Simulation summary

AlB2-type tantalum diboride, (11-20) surface, 4.6 Å thick layer / PET-OMat-S (machine-learned potential) / surface energy: 2.71 J/m²
Cs2CdGeTe4 (I-42m), (100) surface, 9.0 Å film / r2SCAN / surface energy: 0.19 J/m²
Ti<sub>4</sub>IrRh (#123), (101) surface, 11.6 Å thick layer / LDA (remark: doubtful: it includes the strain energy of another functional's geometry) / surface energy: 2.71 J/m²
LaRhBN (#129), (001) surface, 7.5 Å thick layer / HSE06 (remark: doubtful: it includes the strain energy of another functional's geometry) / surface energy: 0.98 J/m²
SrNiSiN (P4/nmm), (100) surface, 7.5 Å film / LDA (remark: doubtful: it includes the strain energy of another functional's geometry) / surface energy: 1.43 J/m²
Pd<sub>2</sub>Au<sub>2</sub>Ag<sub>3</sub> (#12), (110) surface, 3.7 Å thick layer / optB88-vdW (remark: doubtful: it includes the strain energy of another functional's geometry) / surface energy: 1.46 J/m²
YCoSi (P4/nmm), (100) surface, 7.8 Å film / r2SCAN+rVV10 / surface energy: 1.87 J/m²
Cs<sub>2</sub>Rb<sub>2</sub>OAt<sub>2</sub> (#139), (100) surface, 14.2 Å thick layer / HSE06 / surface energy: 0.14 J/m²